Calculated properties

the vapor-phase ligand metathesis of WH2F4 with AlH3 giving WH3F3 and AlH2F was studied in transition-state theory with Eckart tunneling on ωB97M-V//ωB97X-D3(BJ) (remark: not checked against measurements; in ωB97M-V at 300 °C it's limited by collisions, so only an upper bound; part of the path wasn't followed, so the barrier may be higher; overstated, as the saddle lies below the reactants; the pair may be trapped as a complex), where its common logarithm of the high-pressure limiting rate coefficient in cm³ molecule⁻¹ s⁻¹ at 100 °C equals -9.4, its common logarithm of the high-pressure limiting rate coefficient in cm³ molecule⁻¹ s⁻¹ at 200 °C equals -9.3, its common logarithm of the high-pressure limiting rate coefficient in cm³ molecule⁻¹ s⁻¹ at 300 °C equals -9.4 and its common logarithm of the high-pressure limiting rate coefficient in cm³ molecule⁻¹ s⁻¹ at 400 °C equals -9.7.
the gas-phase ligand exchange Ti(CH3)Cl3 + SiH3N(CH3)2 → Ti(N(CH3)2)(CH3)Cl2 + SiH3Cl was studied in transition-state theory with Eckart tunneling on r²SCAN-D4//ωB97X-D3(BJ) (remark: not checked against measurements), where its common logarithm of the high-pressure limiting rate coefficient in cm³ molecule⁻¹ s⁻¹ at 100 °C equals -21.4, its common logarithm of the high-pressure limiting rate coefficient in cm³ molecule⁻¹ s⁻¹ at 200 °C equals -20.3, its common logarithm of the high-pressure limiting rate coefficient in cm³ molecule⁻¹ s⁻¹ at 300 °C equals -19.5 and its common logarithm of the high-pressure limiting rate coefficient in cm³ molecule⁻¹ s⁻¹ at 400 °C equals -18.9.
Within transition-state theory with Eckart tunneling on ωB97M-V//ωB97X-D3(BJ), the gas-phase protolysis Ti(N(CH3)2)3Cp + HCOOH → Ti(N(CH3)2)3(HCOO) + CpH (remark: this method missed its lab check on rates; part of the path wasn't followed, so the barrier may be higher) is found to have a common logarithm of the high-pressure limiting rate coefficient in cm³ molecule⁻¹ s⁻¹ at 100 °C of -25.7, a common logarithm of the high-pressure limiting rate coefficient in cm³ molecule⁻¹ s⁻¹ at 200 °C of -23.6, a common logarithm of the high-pressure limiting rate coefficient in cm³ molecule⁻¹ s⁻¹ at 300 °C of -22.1 and a common logarithm of the high-pressure limiting rate coefficient in cm³ molecule⁻¹ s⁻¹ at 400 °C of -21.1.
Within transition-state theory with Eckart tunneling on r²SCAN-D4//ωB97X-D3(BJ), the gas-phase reaction Hf(CH3)2Cp2 + SiCl(OSiH3)3 → Hf(CH3)2CpCl + Si(OSiH3)3(cyclo[CHCHCHCHCH]) (second reactant: a molecular model of a chloride; surface modeled: silica) (remark: not checked against measurements) is found to have a common logarithm of the high-pressure limiting rate coefficient in cm³ molecule⁻¹ s⁻¹ at 100 °C of -38.8, a common logarithm of the high-pressure limiting rate coefficient in cm³ molecule⁻¹ s⁻¹ at 200 °C of -34.2, a common logarithm of the high-pressure limiting rate coefficient in cm³ molecule⁻¹ s⁻¹ at 300 °C of -31.2 and a common logarithm of the high-pressure limiting rate coefficient in cm³ molecule⁻¹ s⁻¹ at 400 °C of -29.1.
the gas-phase ligand exchange HfI4 + SiCl4 → HfClI3 + SiCl3I was studied in transition-state theory with Eckart tunneling on PW6B95-D3(BJ)//ωB97X-D3(BJ) (remark: not checked against measurements), where its common logarithm of the high-pressure limiting rate coefficient in cm³ molecule⁻¹ s⁻¹ at 100 °C equals -27.8, its common logarithm of the high-pressure limiting rate coefficient in cm³ molecule⁻¹ s⁻¹ at 200 °C equals -25.0, its common logarithm of the high-pressure limiting rate coefficient in cm³ molecule⁻¹ s⁻¹ at 300 °C equals -23.1 and its common logarithm of the high-pressure limiting rate coefficient in cm³ molecule⁻¹ s⁻¹ at 400 °C equals -21.8.
Within transition-state theory with Eckart tunneling on r²SCAN-D4//ωB97X-D3(BJ), the gas-phase ligand exchange between V(N(CH3)2)4 and SiH4 yielding V(N(CH3)2)3(SiH3) and HN(CH3)2 (remark: not checked against measurements) is found to have a common logarithm of the high-pressure limiting rate coefficient in cm³ molecule⁻¹ s⁻¹ at 100 °C of -29.7, a common logarithm of the high-pressure limiting rate coefficient in cm³ molecule⁻¹ s⁻¹ at 200 °C of -25.9, a common logarithm of the high-pressure limiting rate coefficient in cm³ molecule⁻¹ s⁻¹ at 300 °C of -23.4 and a common logarithm of the high-pressure limiting rate coefficient in cm³ molecule⁻¹ s⁻¹ at 400 °C of -21.6.
the gas-phase protolysis SnCl3F + HF → SnCl2F2 + HCl was studied in transition-state theory with Eckart tunneling on PBE0-D3(BJ)//ωB97X-D3(BJ) (remark: the same calculation in ωB97M-V missed its lab check on rates), where its common logarithm of the high-pressure limiting rate coefficient in cm³ molecule⁻¹ s⁻¹ at 100 °C equals -20.5, its common logarithm of the high-pressure limiting rate coefficient in cm³ molecule⁻¹ s⁻¹ at 200 °C equals -19.0, its common logarithm of the high-pressure limiting rate coefficient in cm³ molecule⁻¹ s⁻¹ at 300 °C equals -17.9 and its common logarithm of the high-pressure limiting rate coefficient in cm³ molecule⁻¹ s⁻¹ at 400 °C equals -17.2.
Within transition-state theory with Eckart tunneling on PBE0-D3(BJ)//ωB97X-D3(BJ), the gas-phase abstraction Ru(p-cymene)(trimethylenemethane) + CH3 → Ru(cyclo[C(CH(CH3)2)CHCHC(CH2)CHCH])(trimethylenemethane) + CH4 (cymene: p-cymene, tmm: trimethylenemethane) (remark: not checked against measurements) is found to have a common logarithm of the high-pressure limiting rate coefficient in cm³ molecule⁻¹ s⁻¹ at 100 °C of -17.6, a common logarithm of the high-pressure limiting rate coefficient in cm³ molecule⁻¹ s⁻¹ at 200 °C of -16.9, a common logarithm of the high-pressure limiting rate coefficient in cm³ molecule⁻¹ s⁻¹ at 300 °C of -16.4 and a common logarithm of the high-pressure limiting rate coefficient in cm³ molecule⁻¹ s⁻¹ at 400 °C of -16.0.